Computed values

At the HSE06 level, Li4 O8 Si3 (#82) shows a calculated band gap of 6.87 eV.
According to PBEsol, Li1 N1 Ni1 (#187) has a calculated band gap of 0.00 eV.
According to DD-r²SCANH, Al4 B2 O9 (#165) has a calculated band gap of 10.26 eV.
At the r²SCAN level, Rb2LaNb2O7 (Cmcm) shows a calculated band gap of 0.00 eV.
According to r²SCAN+rVV10, Pt1 Zn1 (#139) (non-spin-polarized) has a calculated band gap of 0.00 eV.
At the HSE06 level, CsCuCl2 (P3221) shows a calculated band gap of 3.46 eV.
According to r²SCAN, Cr3 Gd2 Pt15 (#166) has a calculated band gap of 0.00 eV.
At the r²SCAN level, H3 Na2 Rb1 (#71) shows a calculated band gap of 3.54 eV.
At the GW (G0W0@r²SCAN) level, Na2 Nb1 O6 Ta1 (#146) (start: r²SCAN) shows a calculated band gap of 6.57 eV.
At the r²SCAN+rVV10 level, hexagonal La2O2S shows a calculated band gap of 3.34 eV.
At the r²SCAN level, RbPdAuCl4 (P-1) shows a calculated band gap of 1.55 eV.
At the HSE06+D3 level, cubic K2ReBr6 shows a calculated band gap of 2.44 eV.
At the r²SCAN level, Au6 Bi1 Cs2 Na1 (#225) shows a calculated band gap of 0.00 eV.
At the HSE06 level, Cs1 F6 Ta1 (#148) shows a calculated band gap of 8.69 eV.
At the HSE06 level, Bi1 F5 Hg1 (#156) shows a calculated band gap of 2.87 eV.
According to HSE06, Ge1 Li1 Na1 S3 (#9) has a calculated band gap of 2.82 eV.
At the PBEsol level, PbSn3 (P-6m2) shows a calculated band gap of 0.00 eV.
According to HSE06, Na3ScO2(N3)2 (R-3m) has a calculated band gap of 4.81 eV.
According to HSE06, Lu7Sc5O18 (Pm) has a calculated band gap of 5.37 eV.
At the r²SCANh level, Bi2 S2 Se1 (#164) shows a calculated band gap of 1.70 eV.
At the r²SCAN level, MnTcF6 (R-3) shows a calculated band gap of 1.86 eV.
According to r²SCAN+rVV10, F1 Ga1 O4 S1 (#8) has a calculated band gap of 4.92 eV.
At the r²SCAN+D4 level, Cl1 Pt1 S1 (#12) shows a calculated band gap of 1.58 eV.
According to r²SCANh, In1 Li1 Se2 (#166) has a calculated band gap of 1.81 eV. In experiments on In1 Li1 Se2 (orthorhombic, Pna21), the band gap is 2.86 eV (direct).
According to r²SCAN+D4, Cl3 H3 N1 P1 (#8) has a calculated band gap of 3.46 eV.
According to optB86b-vdW, I1 Ir1 Se1 (#198) has a calculated band gap of 0.00 eV.
At the r²SCAN+rVV10 level, Lu2 Sn1 Te4 (#13) shows a calculated band gap of 0.56 eV.
At the HSE06 level, scheelite-type LuCrO4 shows a calculated band gap of 2.19 eV.
At the HSE06 level, Ga1 H2 Rb1 (#63) shows a calculated band gap of 1.60 eV.
According to HSE06, Cl1 K1 has a calculated band gap of 6.60 eV. In experiments on it, the band gap is 8.7 eV (single crystal, direct).
According to HSE06, K2 Li1 Sb2 Sc1 (#21) has a calculated band gap of 1.64 eV.
At the HSE06 level, Ho1 In2 O6 Sm1 (#38) (remark: 4f levels left out) shows a calculated band gap of 4.21 eV.